Simulation summary

[rVV10] monoclinic BiNiSe3 (C2/m), at 4.5 GPa: calculated energy band gap = 0.00 eV
[HSE06] cubic BaRuO3: calculated energy band gap = 0.00 eV
[r²SCAN] Bi2Te3, nanosheet, +2% biaxial strain in its plane: calculated energy band gap = 1.12 eV
[PBE0@PBE] monoclinic CaGa2As2 (P21/c), on the lattice of BaGa2As2: calculated energy band gap = 1.92 eV
[HSE06@PBE] orthorhombic Hf3ZrSe8 (Pmm2): calculated energy band gap = 1.00 eV
[LDA+SOC] cubic MoGa (P213), on the lattice of MoSi: calculated energy band gap = 0.00 eV
[PBEsol] orthorhombic BaPbTi2O6 (Pmm2), on the lattice of BaPbZr2O6: calculated energy band gap = 1.76 eV
[PBE] hexagonal Na2MgCd (P63/mmc), +1.5% uniaxial strain along [1-100]: calculated energy band gap = 0.00 eV
[PBE] tetragonal Ba2Bi (I4/mmm), +2% biaxial strain in the (001) plane, other dimensions held: calculated energy band gap = 0.00 eV
[PBEsol] tetragonal Pb2ZrHfO6 (P4mm): calculated energy band gap = 2.15 eV
[LDA] hexagonal WCrP2Cl2 (P-6m2): calculated energy band gap = 0.00 eV
[HSE06@PBE] trigonal Pb2CaI6 (P3m1), +0.75% biaxial strain in the (0001) plane: calculated energy band gap = 2.96 eV